Calculated properties

| compound | space group | method | remark | magnetic moment per atom [μ_B/atom] |
|---|---|---|---|---|
| Li3Ag | Pmmn | r2SCAN | - | 0.0 |
| Ho10Pb4C3 | I4/mmm | r2SCAN | 4f moments left out | 0.0 |
| Ti6IrGa | Pm-3 | LDA | - | 0.0 |
| CdGeAsP | I2_12_12_1 | HSE06 | - | 0.0 |